crystal & space group & theory & incompressibility [GPa] \\
\hline
Sc10Cu4Tl5S20 & Cmcm, no. 63 & r2SCAN+rVV10 & 67 \\
Ba5Tl3O & P4/nmm & DFT (r2SCAN) & 22 \\
NiZnNa2O4 & P4122, no. 91 & DFT (r2SCAN) & 135 \\
Ti6TlO4N4 & Pmmn, no. 59 & DFT (r2SCAN) & 120 \\
TaPt9In2 & P-3m1 & DFT (r2SCAN) & 238 \\
CuPt2Ir2 & P-3m1, no. 164 & DFT (LDA) & 313 \\
Rh2Ni9O12 & C2/m, no. 12 & r2SCAN+U & 198 \\
KBa2NbO6 & Pnma, no. 62 & DFT (r2SCAN) & 58 \\